Calculated properties

A15 Nb3Au, +3% equibiaxial strain in (111) by r2SCAN (remark: without LO-TO splitting) => highest zone-center phonon 220 cm-1
ordered AlAs0.5P0.25Sb0.25 (I-4, no. 82) by HSE06 => volume 23.7 Å³/atom